Calculated properties

Formula & Symmetry & Case & Functional & Remark & Result \\
\hline
W$_2$S$_3$Se & P3m1 & Ta dopant on a W site (next to 3 S and 3 Se), 25% Ta-doped & r2SCAN+rVV10 & doubtful: the moment doesn't fit the electron count, so bands are partly filled on this k-mesh & net spin moment of the cell 0.719 μB; largest spin moment on one atom 0.401 μB \\
LuScS$_2$Br$_2$ & - & Te dopant on a Br site (next to 2 Lu) in a sheet, 1/12 substitution & r2SCAN meta-GGA & - & net spin moment of the cell 1 μB; largest spin moment on one atom 0.621 μB \\
LuCuO$_2$ & P6$_3$/mmc & Sr dopant on a Lu site, 1/8 substitution & r2SCAN meta-GGA & - & net spin moment of the cell 1 μB; largest spin moment on one atom 0.121 μB \\
Y2In3Al3N8 & P-4 & neutral Y vacancy (site 2 of 2), 32-atom cell & r2SCAN+SOC & - & net spin moment of the cell 3 μB; largest spin moment on one atom 0.498 μB; largest orbital moment on one atom, in size 0.001 μB \\
Mn$_3$Pt$_{12}$Ga & P4/mmm & - & HSEsol & doubtful & net spin moment of the cell 15.4 μB \\
TiMn2O6 & P-31m & neutral O interstitial, 27-atom cell & r2SCAN+rVV10 & not the ground state & net spin moment of the cell 18 μB; largest spin moment on one atom 2.573 μB \\
γ-InSe & R3m & W dopant on an In site (site 2 of 2), 1/14 substitution & MS-PBEl & doubtful: the moment doesn't fit the electron count, so bands are partly filled on this k-mesh & net spin moment of the cell 1.251 μB; largest spin moment on one atom 0.876 μB \\
Mg$_2$Cd$_3$ZnS$_6$ & P3m1 & In dopant on a Cd site (site 1 of 3), 1/12 substitution & r2SCAN+rVV10 & doubtful: the moment doesn't fit the electron count, so bands are partly filled on this k-mesh & net spin moment of the cell 0.775 μB; largest spin moment on one atom 0.163 μB \\
Cs$_2$NaMnH$_6$ & P-3m1 & neutral H-site vacancy, 30-atom supercell & DFT (PBEsol) & - & net spin moment of the cell 7 μB; largest spin moment on one atom 2.267 μB \\
CaGe2O5 & Pbam & Zn substituting for Ge (6-fold site), 1 in 8 & DFT (PBEsol) & - & net spin moment of the cell 2 μB; largest spin moment on one atom 0.343 μB \\
ecandrewsite (ZnTiO$_3$) & - & vanadium dopant on a Zn site, 25% V-doped & DFT-LDA & - & net spin moment of the cell 3 μB; largest spin moment on one atom 2.578 μB \\
InBiO$_4$ & Cmmm & N dopant on an O site (next to 2 Bi and 1 In), 1/16 substitution & r2SCAN meta-GGA & - & net spin moment of the cell 1.02 μB; largest spin moment on one atom 0.883 μB \\
Rb2CdNiF6 & Fm-3m & Fe substituting for Ni, 1 in 4 & DFT (PBEsol) & not the ground state & net spin moment of the cell 10 μB; largest spin moment on one atom 3.689 μB \\
orthorhombic Sb$_2$S$_3$ & - & Ni dopant on a Sb site (5-fold site), 1/16 substitution & r2SCAN+rVV10 & - & net spin moment of the cell 1 μB; largest spin moment on one atom 0.712 μB \\
BaB$_2$SnO$_6$ & R-3 & Ga dopant on a Sn site, 1/4 substitution & r2SCAN meta-GGA & - & net spin moment of the cell 0.999 μB; largest spin moment on one atom 0.083 μB \\
Zr$_2$Sn$_3$S$_5$Se$_5$ & P3m1 & I dopant on a Se site (site 5 of 5), 1/15 substitution & DFT-LDA & doubtful & net spin moment of the cell 0.001 μB; largest spin moment on one atom 0.000 μB \\
A-type La$_2$O$_3$ & - & neutral Li interstitial, 30-atom supercell & DFT (PBEsol) & - & net spin moment of the cell 1 μB; largest spin moment on one atom 0.061 μB \\
Rb2ZnAsH & P21/m & Ga substituting for Zn, 1 in 6 & r2SCAN meta-GGA & - & net spin moment of the cell 1 μB; largest spin moment on one atom 0.045 μB \\
rhombohedral BiFeO$_3$ & - & Si dopant on a Fe site, 1/6 substitution & r2SCAN+rVV10 & - & net spin moment of the cell 4 μB; largest spin moment on one atom 3.882 μB \\
hexagonal delafossite ScCuO$_2$ & - & Re dopant on a Sc site, 25% Re-doped & LDA+U & - & net spin moment of the cell 0.026 μB; largest spin moment on one atom 0.021 μB \\
2H-AgAlO$_2$ & - & Co dopant on an Ag site, 1/8 substitution & DFT (PBEsol) & - & net spin moment of the cell 2.002 μB; largest spin moment on one atom 1.856 μB \\
Ga$_5$AlP$_4$Sb$_2$ & Pmm2 & Ge dopant on a P site (next to 4 Ga), 1/8 substitution & DFT-LDA & doubtful & net spin moment of the cell 0.000 μB; largest spin moment on one atom 0.000 μB \\
La$_2$Sn$_2$O$_7$ & Fd-3m & K dopant on a La site, 1/8 substitution & DFT (PBEsol) & doubtful: the moment doesn't fit the electron count, so bands are partly filled on this k-mesh & net spin moment of the cell 1.738 μB; largest spin moment on one atom 0.170 μB \\
chalcopyrite AgInS$_2$ & - & Rh dopant on an Ag site, 25% Rh-doped & r2SCAN+rVV10 & - & net spin moment of the cell 2.042 μB; largest spin moment on one atom 1.469 μB \\